PET-OMAD-S (machine-learned potential) gives the (001) surface of Au4Cu2Zn3 (C2/m) (11.8 Å film) a surface energy σ of 1.0 J m⁻².
DFT (PBEsol) predicts that a (110)-oriented La2IrPd surface (#123) (5.0 Å film) has a calculated bandgap energy of 0.0 eV.
r2SCAN meta-GGA gives Ga substituting for Nb in Nb3In (Pm-3n) (1 in 24) a lattice constant a of 5.303 Å, a ⟨d⟩ from the doped site to its 14 NNs of 3.109 Å and a ΔV_atom/V_atom of -0.194 %.
N12 predicts that a neutral missing sulfur atom (VS) (site 3 of 3) in Zn6S5Se (#21) (24-atom cell, from the pure elements) (remark: doubtful: it includes the strain energy of another functional's geometry) has a formation energy of 3.8 eV.
r2SCAN meta-GGA gives Pd8In (#139) a cell volume per atom of 15 A^3/atom.
r2SCAN meta-GGA predicts that Cd3Hg2Te5 (#44) has a calculated E_g^dir of 0.401 eV.
HSE06 hybrid DFT predicts that a neutral missing silicon atom (VSi) in CaZnSi (#194) (54-atom cell, from the pure elements) (remark: doubtful: it includes the strain energy of another functional's geometry) has a formation energy of 2.5 eV.
HISS predicts that a (001)-oriented pseudobrookite-type FeTi2O5 surface (15.0 Å film) has a maximum site-projected spin moment of 3.561 μ_B.
HSE06 hybrid DFT gives the (110) surface of SrHN (I4mm) (10.6 Å film) a calculated bandgap energy of 1.9 eV.
DFT (PBEsol) gives a (11-20)-oriented film of YNi2Ga (about 12 Å thick (on the ordered crystal's own axes)) a density of states N(E) averaged over approximately E_F ± 0.2 eV of 0.705 states/eV per atom.
DFT (PBEsol) gives a (001)-oriented Nb4Pt surface (#12) (8.2 Å film) a WF of 3.8 eV.
r2SCAN meta-GGA predicts that CrPd6Ga (P4/mmm) has a density of states N(E) averaged over approximately E_F ± 0.4 eV of 0.952 states/eV per atom, a spin polarisation near the Fermi level of 35.89 % and a maximum site-projected spin moment of 3.347 μ_B.